Simulation summary

## InAl3As4 (P-43m), Mg on Al's site, in the growth that favours it most
r²SCAN with HSE06 band edges results
E_form (EF at midgap): 0.16 eV